Calculated properties

| Formula | Symmetry | Method | Result |
|---|---|---|---|
| In2YLaSe4 | P2/m | r²SCAN+rVV10 | 5d orbital population per La atom (occupied states) 1.8; 4f orbital population per La atom (occupied states) 0.2; lanthanum 4f band centre (filled states only, valence band top at zero) -2.27 eV; 4d orbital population per Y atom (occupied states) 1.7; 5s orbital population per In atom (occupied states) 1.9; indium 5s band centre (filled states only, valence band top at zero) -3.59 eV |
| HfIn3F9 | Cc | DFT (r2SCAN) | density of states effective mass for electrons 4.9 m₀; conduction band effective density of states N_c at room temperature 2.7e+20 cm^-3; energy of the next conduction band above the lowest one 0.16 eV; m_h* 2.5 m₀; hole DOS effective mass 7.0 m₀; effective density of states at the valence band edge at room temperature 4.6e+20 cm^-3 |